| Crystal | Space group | Theory | Result |
|---|---|---|---|
| MnNiF$_4$ | I4$_1$md | r2SCAN meta-GGA | largest site-resolved magnetic moment 4.17 Bohr magnetons; magnetisation μ$_{0M}$ 0.00 T; magnetic energy difference ΔE = E$_{other}$ − E$_{FM}$ (lowest-energy other order) -44 meV per magnetic atom |
| cubic Na$_3$SbSe$_4$ | - | r2SCAN meta-GGA | density 3.99 g/cm3; energy relative to the most stable decomposition products -5 meV/atom; cohesive energy E$_c$ 2.87 eV/atom |